Relaxed structures from a DFT study of gaseous RhCp(CO)(NCMe); name: (acetonitrile)(carbonyl)(cyclopentadienyl)rhodium

They can include metastable forms and fragments. An ion may have rearranged or come apart. Learned potentials proposed many of the starting structures.

The anion of RhCp(CO)(NCMe) (8 C, 8 H, 1 N, 1 O and 1 Rh atoms, charge -1, doublet), relaxed in ωB97X-D3(BJ):
19
pbc="F F F"
Rh 0.068 0.073 -0.658
C 1.347 -1.595 0.397
C 0.161 -1.361 1.174
C -0.964 -1.775 0.415
C -0.483 -2.183 -0.868
C 0.949 -2.115 -0.857
H 2.366 -1.366 0.709
H 0.141 -0.959 2.188
H -2.007 -1.736 0.729
H -1.097 -2.551 -1.691
H 1.61 -2.38 -1.683
C -0.5 1.127 -2.004
O -0.877 1.833 -2.855
C -0.545 2.666 0.927
C 0.565 1.787 0.378
N 1.771 1.912 0.537
H -1.235 2.052 1.525
H -1.127 3.085 0.092
H -0.142 3.487 1.546

The anion of Rh(CO)(NCMe) (3 C, 3 H, 1 N, 1 O and 1 Rh atoms, charge -1, singlet), relaxed in ωB97X-D3(BJ):
9
pbc="F F F"
Rh -0.937 1.555 -0.032
C -1.874 1.102 1.436
O -2.434 0.722 2.393
C 0.979 -0.992 -0.437
C 0.413 0.349 -0.759
N 0.523 1.254 -1.569
H 1.754 -1.278 -1.156
H 0.178 -1.735 -0.445
H 1.4 -0.976 0.57
